formula	space group	case	functional	formation enthalpy [eV]
Li7O2BrCl2	I4/mmm	neutral Li vacancy defect, Li-rich regime	r²SCAN	3.74
Na6Si2Se7	C2/c	neutral Se vacancy defect, Se-rich regime	r²SCAN	1.92
CdBeS2	Pna2_1	neutral Cd vacancy defect, Cd-rich regime	r²SCAN	4.19
La4Zn2N	C2/m	neutral N vacancy, N-rich	r²SCAN	3.06
La6BO6N3	Cmcm	neutral N vacancy defect, N-rich regime	r²SCAN	3.03
YBi15O24	Pm	neutral O vacancy defect, O-rich regime	r²SCAN	2.92
Bi3SbTe6	R3m	neutral Bi vacancy defect, Bi-rich regime	r2SCAN+rVV10	1.83
Sr4Ir6O19	I23	neutral O vacancy defect, O-rich regime	GGA-PBEsol	1.39
Ca2Sb2S5	P2_1/c	neutral Sb vacancy defect, Sb-rich regime	r2SCAN+rVV10	2.71
NaCuHf2Se5	Cmcm	neutral Cu vacancy defect, Cu-rich regime	r²SCAN	0.80
Pb2IrO6	P42/mnm	neutral O vacancy, O-rich	r²SCAN	2.50
Cd3ZnTe4	I-42m	neutral Zn vacancy, Zn-rich	r2SCAN+rVV10	2.65
thortveitite-type Cd2As2O7	-	neutral O vacancy defect, O-rich regime	r²SCAN	2.31
SrLaAuSi3	Fmmm	neutral Au vacancy defect, Au-rich regime	r²SCAN	1.79
α-SrSiO3	-	neutral O vacancy defect, O-rich regime	r²SCAN	5.84
MgMnTi(PO4)3	Cc	neutral Mn vacancy defect, Mn-rich regime	r2SCAN+U	8.39